Simulation summary

crystal  symmetry  system  method  result
zinc blende MgSe  -  -2.25% biaxial (110) strain at constant perpendicular cell length  r2SCAN  E_strain 10.15 meV per atom; average in-plane stress (tensile positive) -2.810 GPa
Cs₄SiGeS₆  Cm  -  r2SCAN  average volume per atom 34.3 Å3/atom